tungsten silicide (WSi₂) (I4/mmm), lanthanum diffusing by the vacancy mechanism, Si-site substitutional–vacancy pair, vacancy also on the Si site / RPBE on r2SCAN geometries (remark: not checked against measurements; may not be converged with the cell's size) / solute-vacancy binding energy (positive if they attract): 2.44 eV
zirconium disilicide (ZrSi₂) (Cmcm), cobalt-for-silicon substitution (Co_Si), Wyckoff 4c site of Si, shortest interatomic distance 2.39 Å (to Si) / PBEsol (remark: not checked against measurements; it's magnetic in only some functionals) / formation energy relative to that of Co's most stable site (extreme Zr-rich limit, where a native defect costs no energy): 0.04 eV / formation energy relative to that of Co's most stable site (extreme Si-rich limit, where a native defect costs no energy): 2.14 eV / formation energy relative to that of Co's most stable site (chemical potentials midway between their two extremes): 0.04 eV
beta-trisilicon tetranitride, palladium-for-silicon substitution (Pd_Si), most stable geometry for each charge state / r2SCAN (remark: the spin is unsure; the supercell may bias an open shell's anisotropy; not checked against measurements) / slope of the formation energy with tensile biaxial strain in the (001) plane (charge 0): -179 meV/% / slope of the formation energy with tensile strain under uniaxial stress along [100] (charge 0, minimum over orientations): -137 meV/% / slope of the formation energy with tensile strain under uniaxial stress along [100] (charge 0, maximum over orientations): 4 meV/%
fragmentation of a free TiCl molecule into atomic titanium and the Cl⁻ anion upon electron capture / PBE0-D3(BJ)//ωB97X-D3(BJ) (remark: not checked against measurements; a ground state's spin is unsure) / thermochemical threshold energy at 0 K: 1.18 eV